AuSnBi2 (Pmmn), (100) surface, 3.9 Å film by PBEsol+D3(BJ) (remark: doubtful: it includes the strain energy of another functional's geometry) -> surface energy σ 0.8 J m-2